Simulation summary

Calculations on the reaction Rh(acac)3* → Rh(CH3C(O)CHC(CH2)O)(acac)2* + H* on Rh(111) precovered with 3.8 NH per nm² (1.57 nm² cell, acac: acetylacetonate) with rev-vdW-DF2 (remark: this method missed its lab check on clean surfaces' barriers) yield an activation barrier relative to the adsorbed reactant of 0.50 eV and a transition-state energy relative to that on the clean surface, both referenced to the gas phase of 1.12 eV.
Calculations on the reaction Si4H10(g) → Si2H5* + Si2H5* (dissociative adsorption; the two halves go to facing atoms of two dimer rows) at whichever two nearby dimer atoms give the lowest path (bare Si and bare Si) on clean Si(001)-2×1 (2.36 nm² cell) with HSE06-D3(BJ)//r2SCAN+rVV10 (remark: not checked against measurements; a state with two lone dangling bonds may have a lower, spin-polarized form) yield a product energy referenced to the separated reactants of -2.78 eV.
Calculations on the reaction Ru(EtCp)(dmpd)* → Ru(dmpd)* + (EtCp)* on Ru(0001) precovered with 0.6 dmpd per nm² (1.59 nm² cell, dmpd: 2,4-dimethylpentadienyl) with rev-vdW-DF2 (remark: this method missed its lab check on clean surfaces' barriers; DFT didn't follow the whole path; the saddle is mainly another motion than the bond's breaking) yield an activation barrier relative to the adsorbed reactant of 1.19 eV.
With RPBE//r2SCAN+rVV10, we obtain for the reaction Al* + 3 F* + 3 SiH4(g) → Al vacancy + AlH3(g) + 3 SiH3F(g) at a top Al atom (originally bonded to 3 O and 3 F) on fluorinated α-Al$_{2}$O$_{3}$ (0001) surface with an F coverage of 15.3 nm⁻² (1.37 nm² surface cell) (remark: r2SCAN+rVV10 missed its lab check on which materials etch) an overall reaction energy, normalised to the number of atoms removed of 4.33 eV.
Calculations on an In atom (with a share of the trapped electrons; neighbours O at 2.29, 2.41 and 2.50 Å; nearest metal Zn at 3.04 Å; 2.51 Å from the defect) at interstitial H (charge -1; as a hydroxyl; nearest metals In at 2.5 Å, In at 2.7 Å, Zn at 2.8 Å, In at 2.8 Å and In at 3.1 Å) in amorphous InGaZnO4 of low density (5.24 g/cm³) with LAK on r2SCAN geometries (remark: such values missed their lab check, which had only other elements; a learned potential made the glass; metals trap two of the electrons, and in HSE06 such forms are almost never as stable as charge +1; includes a lasting rearrangement of the glass) yield a QCC C_Q for In-115 of -184 MHz and a quadrupolar asymmetry of 0.52.
With rev-vdW-DF2, we obtain for Ni in place of one Co atom in the top plane of the Co/Si-terminated CoSi2(110) surface (remark: this method missed its lab check on pure metals) a substitution energy (Ni taken from ferromagnetic solid Ni, Co returned to ferromagnetic solid Co) of -0.19 eV and an E$_{segr}$ from a like site at 3.8 Å depth to this site (negative if exothermic) of -0.23 eV.
With r2SCAN+rVV10, we obtain for a parallel-aligned GaS homobilayer with AbbA-BccB stacking order (site letters run upward, cations lowercase and anions uppercase, doped between two symmetric gate electrodes, Fermi statistics at 300 K, nuclei fixed) (remark: not checked against measurements; rough if the carriers fill a light pocket) a μ − E$_{VBM}$ at an areal hole density of 3×10¹³ cm⁻² of 29 meV, a μ − E$_{VBM}$ at an areal hole density of 1×10¹³ cm⁻² of 62 meV, a μ − E$_{VBM}$ at an areal hole density of 0.3×10¹³ cm⁻² of 95 meV, an E$_{F}$ − E$_{C}$ at n = 0.3×10¹³ cm⁻² of -60 meV, an E$_{F}$ − E$_{C}$ at n = 1×10¹³ cm⁻² of -24 meV and an E$_{F}$ − E$_{C}$ at n = 3×10¹³ cm⁻² of 17 meV.
Calculations on a free-standing 1.16 nm diameter [100] nanowire of RhAl (Pm$\bar{3}$m) (24-atom Al$_{12}$Rh$_{12}$ repeat unit) with r2SCAN meta-GGA (remark: this method missed its lab check on elements' work functions) yield a Φ of 4.40 eV.
Calculations on an O atom (bonded to 2 In and 3 Zn at 1.99 to 2.60 Å) in amorphous In-Zn-O with In:Zn = 1:5 (defect-free, melt-quenched sample 1) with r2SCAN meta-GGA (remark: such values missed their lab check; a learned potential made the glass; the sign means little, as η is near 1) yield a ¹⁷O QCC (C_Q) of -2.86 MHz and a quadrupolar asymmetry of 0.90.
Calculations on Re on Mo's site in free-standing monolayer MoS2 (2H) under 2% biaxial compression with dielectric-dependent range-separated hybrid r2SCAN (remark: such values missed their lab check) yield a (+1/0) level relative to the valence band maximum of 1.93 eV, a (+1/0) level's depth below the conduction band minimum of 1.08 eV, a (+1/0) charge transition level relative to the vacuum level of -4.64 eV, a (0/-1) level relative to the valence band maximum of 2.72 eV, a (0/-1) level's depth below the conduction band minimum of 0.29 eV and a (0/-1) charge transition level relative to the vacuum level of -3.85 eV.
Calculations on SiH$_{2}$Cl$_{2}$ on the bare GaN(10$\bar{1}$0) surface (coverage 1.01 per nm², reacted: split into SiH2Cl (on Ga and N) and Cl (on Ga), 1 Si-Cl bond opened) with r2SCAN+rVV10 (remark: not checked against measurements; other products may be lower) yield a reactive adsorption energy relative to the gas-phase molecule (negative = exothermic) of -3.29 eV.
Calculations on LaTiGe$_{3}$ (P6$_{3}$/mmc) (r2SCAN lattice parameters and atomic positions) with r2SCAN meta-GGA yield a product of bulk resistivity and electron mean free path for current along a, with constant mean free path of 33.6 ×10⁻¹⁶ Ω m², a (ρ₀λ)_c, constant mean free path of 31.5 ×10⁻¹⁶ Ω m² and a ρλ product (constant mean free path, from the direction-averaged conductivity) of 32.9 ×10⁻¹⁶ Ω m².